Simulation summary

BeCd₅Te₆ [P3m1] ((11-20) biaxial strain, ε = +2.4%) was studied in DFT (r2SCAN), where its CBM effective mass equals 0.11 mₑ.